DFT results

Q: What does PBE give for tetragonal FeNb4Si [#124]?
A: The D_calc is 7.80 g/cm^3, the decomposition energy (negative if stable) is 41 meV/atom, the cohesive energy (E_coh) is 6.55 eV/atom and the density of states at the Fermi level is 1.08 per eV per atom.